ωB97M-V//r²SCAN+rVV10 gives the reaction O-H* + MoO2Cl2 → O-MoO2Cl* + HCl at a full inhibitor layer of isopropanol (bound by iPrOH + OH* → C3H7O* + H2O; 3.6 per nm²) on amorphous Al₂O₃ with 7.2 OH/nm² (lateral cell area: 1.11 nm²) (remark: not checked against measurements; one patch of a glass that a learned potential made; the slab has a lower form) a transition-state energy (relative to the separated reactants) of 0.03 eV, an activation barrier (from the adsorbed state) of 0.69 eV, a reaction energy (from the separated reactants to the adsorbed products) of -0.18 eV and a reaction energy (from the separated reactants to the separated products) of 0.00 eV. RPBE on r²SCAN+rVV10 geometries predicts that isolated Ru atom on a suspended pristine 1H-MoTe₂ monolayer (remark: not checked against measurements) has a barrier to pass through the sheet from its deepest site of 2.00 eV. PW6B95-D3(BJ)//ωB97X-D3(BJ) (ωB97X-V for some structures) predicts that the gas-phase oxidative addition Ru(PhEt) + H2O → RuH(PhEt)(OH) (PhEt: ethylbenzene) (remark: the same calculation in ωB97M-V missed its lab check on transition metals' reaction enthalpies) has a reaction enthalpy at 298 K of -151.2 kJ/mol. harmonic transition-state theory on r²SCAN+rVV10//rev-vdW-DF2 predicts that SiH₂OC(CH₃)(CHC(CH₃)(O))(ads) → SiHOC(CH₃)(CHC(CH₃)(O))(ads) + H(ads) on Mo(110) (remark: the same calculation in rev-vdW-DF2 missed its lab check on barriers) has a log10 of the forward rate constant in s⁻¹ (200 °C) of 13.0, a log10 of the forward rate constant in s⁻¹ (300 °C) of 13.1, a log10 of the forward rate constant in s⁻¹ (400 °C) of 13.1 and a log10 of the backward rate constant in s⁻¹ (300 °C, per site at unit coverages) of 10.4. optB88-vdW//rev-vdW-DF2 predicts that the reaction Ni(CH2CHCH2)(Cp)* → Ni(CH2CHCH)(Cp)* + H* on Ni/Si-terminated NiSi(111) precovered with 2.6 Si per nm² (simulation cell of 1.16 nm² in the surface plane) (remark: the same calculation in rev-vdW-DF2 missed its lab check on clean surfaces' barriers) has an activation barrier from the adsorbed reactant of 1.03 eV and an energy of the transition state relative to the gas-phase reactant of -0.77 eV. B2GP-PLYP-D3(BJ)//ωB97X-D3(BJ) gives the gas-phase dissociative ionization e⁻ + NEtMe2 → (CH3)2NCHCH3 + H⁺ + 2 e⁻ (parent molecule: ethyldimethylamine) (remark: this method's mean absolute error is over its lab check's limit) a thermochemical threshold energy at 0 K of 17.36 eV. HSE06 on r²SCAN geometries predicts that a Zn atom (bonded to 4 O; 2.39 Å from the defect) at interstitial H (charge +1; as a hydroxyl; nearest metals Zn at 2.4 Å, Ga at 2.5 Å, Ga at 2.6 Å, In at 2.8 Å and In at 3.0 Å) in low-density a-InGaZnO₄ model with ρ = 4.75 g·cm⁻³ (remark: such values missed their lab check; a learned potential made the glass; includes a lasting rearrangement of the glass) has a quadrupole coupling C_Q of ⁶⁷Zn of 28.6 MHz. ωB97M-V/SMD//B3LYP-D4 predicts that the transition state in the aqueous cleavage of the W-O bond of WO2(OH)-OWO2OH (a cluster model of WO3) by water (helped by NH3) (3 further explicit waters, etchant at 1 mol/L, hydrolysis; at this point: W-O breaks) has a W-O Wiberg bond order (bond to the leaving group) of 0.08, an intrinsic atomic orbital charge on the central W of 2.08 e and an intrinsic atomic orbital charge on the leaving O of -0.83 e. optB88-vdW//rev-vdW-DF2 gives Ru(CO) adsorbed on Ru(10-11) (remark: the same calculation in rev-vdW-DF2 missed its lab check) a formation energy (against Ru(s), CH4(g), H2O(g) and H2(g)) of 1.41 eV. r²SCAN+rVV10 predicts that a surface Si atom (bonded to H and 3 Si; 0.5 Å below the adsorbate-free surface's top heavy atom) beside intact adsorbed SiHMe3 on unpassivated silicon (100) in the p(2×2) tilted-dimer structure (coverage 0.85 × 10¹⁴ cm⁻²) has a bond length Si-H of 1.69 Å, a shortest bond length Si-Si of 2.35 Å and a longest bond length Si-Si of 2.41 Å. r²SCAN+rVV10 in VASP predicts that SiCl4 adsorbed on zinc-blende ZnS(110), with one H2S for each top Zn, a third of them split into SH and H (molecularly adsorbed at 0.82 per nm²) (remark: not checked against measurements) has an adsorption energy (negative if bound) of -0.41 eV. r²SCAN with HSE06 band edges predicts that F(O) in α-quartz O₂Si (#154) (remark: this method missed its lab check on levels) has a zero phonon line (hole capture at charge -1) of 5.01 eV, a relaxation energy (hole capture at charge -1) of 2.75 eV, a mean phonon energy (hole capture at charge -1) of 62 meV, a classical barrier to nonradiative capture (hole capture at charge -1) of 0.47 eV and an emission width at 300 K (hole capture at charge -1) of 1.06 eV. r²SCAN+rVV10 gives the etch reaction Cu(s) + 2 H(Me2amd)(g) → Cu(Me2amd)2(g) + H2(g) (Me2amd = N,N'-dimethylacetamidinate) of bulk copper (Fm-3m) an overall reaction energy per atom removed of 2.10 eV. r²SCAN+rVV10 gives Pca2₁ Hf₀.₅Zr₀.₅O₂ with 18.8% Er on cation sites, compensated by vacancies on 4.69% of O sites (zero stress, one Hf₁₃Zr₁₃Er₆O₆₁ special quasirandom structure (SQS)) (remark: the polar phase is strongly distorted; a more distorted form of the stress-free polar phase is lower) a mean static permittivity (at fixed strain) of 25.4, a static permittivity along the long axis a (at fixed strain) of 20.7, a static permittivity along b (at fixed strain) of 23.8 and a static permittivity along the polar axis c (at fixed strain) of 31.6. r²SCAN+rVV10 gives wurtzite AlN with Zn on 8.33% of the cation sites and V on 4.17% of the cation sites (stress-free, one quasi-random Al42Zn4V2N48 cell) a mean Born effective charge of Al (perpendicular to c) of 2.60 e, a mean Born effective charge of Al (along c) of 2.74 e, a mean Born effective charge of Zn (perpendicular to c) of 1.78 e, a mean Born effective charge of Zn (along c) of 1.88 e, a mean Born effective charge of V (perpendicular to c) of 3.04 e and a mean Born effective charge of V (along c) of 3.52 e. RPBE//rev-vdW-DF2 gives Pt(cyclo[CCHCHCHCH])(CH3)3 adsorbed on Si-terminated PtSi(011) (axes b < a < c) (remark: the same calculation in rev-vdW-DF2 missed its lab check) a formation energy (against Pt(s), CH4(g) and H2(g)) of 9.84 eV.